Task: estimate the r²SCAN result for tungsten on gallium's site with extra hydrogen near the interface of amorphous SiO2 on amorphous InGaZnO4, model 2 (6.8 Å deep in a-InGaZnO4, measured from interface 1) (remark: one site in one model; includes a wider rearrangement of the stack; an unsure charge correction; not checked against measurements).
Answer: H dissociation energy to interstitial H 5.0 Å into a-InGaZnO4, E_F at the VBM of a-InGaZnO4 0.74 eV and binding energy (positive if bound) relative to interstitial H 5.0 Å into the amorphous InGaZnO4, Fermi level at the CBM of amorphous InGaZnO4 0.74 eV